La2Zn2PSbO2 (P4mm) was studied in PET-OMAD-S (machine-learned potential), where its volume equals 19.0 Å³ per atom. MgGaAlS3Te (P1) was studied in LAK, where its volume equals 25.4 Å³ per atom.